Calculated properties

[PBEsol+DMFT] Ca4MnCu5Ni2As8 in I-42m: max. long-lived d moment (PM state) = 3.456 Bohr magnetons, maximum instantaneous local moment of a d shell = 3.630 Bohr magnetons
[r2SCAN] trigonal Ag3CaSr2(10-10) surface in P-3m1, no. 164, 4.6 Å film: average DOS within approximately ±0.2 eV of the Fermi level = 0.604 states/eV per atom
[PBEsol] Zn2MgO3, thin (10-10)-oriented layer, about 10 Å thick ({211} on the underlying cubic axes), with Sn for the outermost Zn: ionization potential = 5.32 eV
[r2SCAN] trigonal CrRbS2O8 in P-3, no. 147, P(O) center (4-fold site), 1 in 24 (remark: doubtful: the run may have ended in a false, metastable or unconverged electronic or spin state): total spin magnetic moment of the cell = 10 Bohr magnetons
[HSE06] NbVO5 in P21/m: formation energy from the elements = -2.53 eV per atom
[vdW-DF2] Y6Au5Sn in Cmmm, (010) surface, 7.6 Å film (remark: doubtful: it includes the strain energy of another functional's geometry): surface formation energy = 0.82 J/m²
[LDA] HfZrH4S4 in C2/m: electron band mass = 0.45 m0
[PET-OMAD-S (machine-learned potential)] monoclinic Cu3SbTe2Se2 in C2, no. 5: B0 = 60 GPa
[PBEsol] anticotunnite Li2O, Au(Li) center (4-fold site), 1 in 32: energy of substitution = 4.07 eV
[HSE06] tetragonal NiMo2Ti3 in P4/mmm, no. 123, Hf(Mo) center, 1 in 8: average DOS within approximately ±0.4 eV of the Fermi level = 0.825 states/eV per atom
[sX-LDA] Ag3AsS4 in Pmn21: calculated largest Eg near the Fermi energy = 1.472 eV, calculated gap between the highest occupied and lowest unoccupied levels = 1.472 eV
[SevenNet-l3i5 (machine-learned potential)] gamma-TiAl in P4/mmm, Cu substituting for Al, 1 in 16: energy of substitution = 0.49 eV
[HSE06] hexagonal BiBaLi(11-20) surface in P6_3/mmc, no. 194, 12.4 Å film: calculated energy gap = 0.76 eV
[PBEsol] monoclinic Ga4Mg2Ca3 in C2/m, no. 12, V(Ga)⁰ center (3-fold site), 27-atom cell: mean outward displacement of first-shell atoms from the defect site = -0.146 angstrom, maximum host-atom displacement Δr_max = 0.654 angstrom
[HSE06] cubic Al4CuNi3 in Im-3m, no. 229, Zn(Al) center, 1 in 16: energy of substitution = 0.76 eV
[PBEsol] SrPtO3 in R-3 (remark: without LO-TO splitting): maximum zone-center phonon frequency (no LO-TO splitting) = 658 cm^-1
[r2SCAN] tetragonal CrCu4Se4 in I-42m, no. 121, W(Cr) center, 1 in 4: average DOS within approximately ±0.4 eV of the Fermi level = 0.350 states/eV per atom, spin polarization P close to the Fermi level = 83.10 %, total spin magnetic moment of the cell = 8 Bohr magnetons, largest local spin magnetic moment μ_spin = 3.214 Bohr magnetons
[PBEsol] tetragonal Al4PtGe in P4/mmm, no. 123: formation energy from the elements = -0.46 eV per atom
[HSE06] trigonal MoTa3Si2C6 in P3m1, no. 156: average DOS within approximately ±0.4 eV of the Fermi level = 0.304 states/eV per atom
[HSE06] orthorhombic PtFeTi2N in Cmmm, no. 65: calculated energy gap = 0.00 eV
[rVV10] orthorhombic ErSCl in Pmmn, no. 59, isolated sheet, 1 layer: net spin moment = 1.00 μB per atom
[HSE06] cubic W4NbZr in F-43m, no. 216, Hf(W) center, 1 in 16: energy of substitution = 0.49 eV
[HSE06] monoclinic Mg2BN2Br in C2/c, no. 15: calculated minimum direct energy gap = 5.099 eV
[r2SCAN] tetragonal Ni3Sb(100) surface in I4/mmm, no. 139, 3.7 Å film: mean nearest-neighbour distance = 2.425 angstrom, slab thickness d between the centres of the outermost atoms = 2.849 angstrom, minimum distance between any two atoms = 2.351 angstrom